We ran r2SCAN+rVV10 on rev-vdW-DF2 geometries on an ordered monolayer of the phosphonic acid C10H6F17O3P (R-PO(OH)2 → RPO3H* + ½ H2, R = 1H,1H,2H,2H-perfluorodecyl) on clean θ-TaN(0001) (Ta-terminated) (2.69 × 10¹⁴ molecules/cm², 1 per cell) (remark: not checked against measurements; the uncoated surface has a lower, rebuilt form; a packing that reacted further is lower, so the layer may not last) and found that its reaction energy per molecule relative to the uncoated surface and gas-phase molecules (negative = favorable) is -3.92 eV.